Simulation summary

Compound & Space group & System & Theory & Result \\
\hline
Hg2STe & I-42d & - & DFT (r2SCAN) & bulk elastic modulus 48 GPa \\
RbAgC2 & P42/mmc & on the lattice of CsAgC2 & HSE06+BSE & median optical transition energy 4.928 eV \\